Calculated properties

Task: estimate the DFT-r2SCAN result for a (011)-oriented surface of La2PdCu intermetallic (space group #38) (terminated by a half-occupied layer of La, with La and Pd beneath).
Answer: work function φ 2.62 eV

Task: estimate the DFT-r2SCAN result for the (100) surface of beta-PaH3 (space group Pm-3n) (ending in half a plane of H over Pa).
Answer: work function φ 2.84 eV

Task: estimate the DFT-r2SCAN result for a (111)-oriented surface of silver rhodium fluoride AgRhF6 (space group #2) (terminated by 0.5 F (out of AgRhF2), with a half-occupied layer of F, a half-occupied layer of AgRhF2, a half-occupied layer of F, 2 F, AgRhF1.5 (out of AgRhF2) and 2 F beneath).
Answer: work function φ 7.92 eV

Q: What does DFT-r2SCAN give for a (100)-oriented surface of CaY4Ag5 intermetallic (space group #123) (terminated by 5 Ag, with CaY4 beneath)?
A: The work function φ is 3.97 eV.

Task: estimate the DFT-r2SCAN result for a (101)-oriented surface of Ca2MgNi2 intermetallic (space group #71) (Ca-terminated, with 2 Ni beneath).
Answer: work function φ 2.44 eV

Q: What does DFT-r2SCAN give for a (121)-oriented surface of yttrium copper germanide Y3Cu4Ge4 (space group #71) (Cu-terminated, with Ge beneath)?
A: The work function φ is 3.94 eV.

Task: estimate the DFT-r2SCAN result for a (010)-oriented surface of Sc4BS3 (space group #65) (Sc-terminated, with 2 S beneath).
Answer: work function φ 2.79 eV

Q: What does DFT-r2SCAN give for the (100) surface of LiYbAs (space group Pnma) (ending in Li over As)?
A: The work function φ is 4.00 eV.